DFT results

monoclinic HfZrO4 (Pc), tungsten–vacancy complex (W_Hf–V_Hf), chemically ordered alloy, most stable configuration at every charge state by r²SCAN (remark: not checked against measurements) => algebraically smallest eigenvalue of P_ij, the elastic dipole tensor, in the -2 charge state with E_F at the valence-band edge (positive if the crystal expands) 0.4 eV, intermediate principal value of the elastic dipole tensor (positive = expansive) for charge state -2, Fermi level at the VBM 6.7 eV, largest principal value of the elastic dipole tensor in charge state -2 with the Fermi level at the VBM (positive for lattice expansion) 8.0 eV
monoclinic HfO2 (P21/c), Ti on Hf's site next to a vacancy of O, charge +2, on the O site with 3 Hf at 2.04 to 2.14 Å, atom: O with 1 Ti at 1.90 Å and 2 Hf at 2.18 to 2.19 Å, 1.9 Å from the defect by r2SCAN ΔSCF (remark: such values missed their lab check) => O 1s core-level shift relative to the same site in the perfect crystal 0.51 eV, O 1s core-level binding energy shift relative to the average over O sites in the perfect crystal 0.27 eV, O 1s initial-state CLS vs. the equivalent site in defect-free bulk 0.89 eV, final-state contribution to the O 1s core-level shift relative to the same site in the perfect crystal -0.38 eV
Ge-O bond breaking by H2O in the water-solvated GeCl(OH)2-OGeH3 cluster model of GeO2, in neat water with 3 additional explicit waters, associative route by ωB97M-V/C-PCM//B3LYP-D4 (remark: this method missed its lab check; the change with temperature is unreliable) => per-bond log10 TST rate (rate in s⁻¹) in water alone at T = 80 °C 8.2, per-bond log10 TST rate (rate in s⁻¹) in water alone at T = 160 °C 7.6
a-Al2O3 with OH coverage of 7.2 nm⁻², Br atom (bonded to Hf, and to Al of the surface) of intact adsorbed HfBr4, at a coverage of 0.90/nm² by HSE06 ΔSCF on r2SCAN+rVV10 geometries (remark: its lab check passed, but had no case like this; one small patch, and a learned potential made the glass; the surface is metastable, as it has a lower form; a bond of the surface opens) => Br 3d5/2 core-level binding energy (CLBE, from the surface's pre-adsorption vacuum level, aligned to one measured peak) 73.83 eV
Si(111)/SiO2 interface, Si dangling bond (backed by three Si, a centre of the Pb family) near the interface, at a depth of 1.1 Å in the Si from interface 1 by TASK (remark: one site in one model; shallow levels aren't counted) => stable charge state at the Si VBM 0.00 e, defect charge state with the Fermi level at the Si conduction band edge -1 e
titanium substituted for aluminum at the (101)[010] symmetrical tilt grain boundary in theta-CuAl2, one impurity atom per 0.92 nm² by r²SCAN (remark: not checked against measurements; a lower structure of the clean boundary exists) => E_seg at the most stable segregation site, relative to a substitutional site in bulk CuAl2 (negative if bound) -0.12 eV
fluorinated β-phase Ga2O3(010) with 11.6 F per square nanometre, ligand transfer F* + SiCl4 → Cl* + SiFCl3, which hands Cl to a top Ga atom (originally bonded to 3 F and 2 O; already with 2 Cl in place of as many F), A = 1.37 nm² per surface cell by transition-state theory on rev-vdW-DF2//r2SCAN+rVV10 (remark: r2SCAN+rVV10 missed its lab check on barriers; the surface is metastable, as it has a lower form) => base-10 logarithm of the forward rate per unoccupied site in s⁻¹, from the gas at 1 Torr, 150 °C -19.3, base-10 logarithm of the forward rate per unoccupied site in s⁻¹, from the gas at 1 Torr, 250 °C -15.4, base-10 logarithm of the forward rate per unoccupied site in s⁻¹, from the gas at 1 Torr, 350 °C -12.7, log10 of the rate constant (s⁻¹) from the adsorbed state at 150 °C -12.8, log10 of the rate constant (s⁻¹) from the adsorbed state at 250 °C -8.0, log10 of the rate constant (s⁻¹) from the adsorbed state at 350 °C -4.7
gas-phase reaction SnH3(SiMe3) → SnH2 + SiHMe3 by transition-state theory on ωB97M(2)//PBE0-D3(BJ) (remark: not checked against measurements) => log10 k_uni (s⁻¹) in the high-pressure limit at 200 °C -1.1, log10 k_uni (s⁻¹) in the high-pressure limit at 300 °C 1.4, log10 k_uni (s⁻¹) in the high-pressure limit at 400 °C 3.2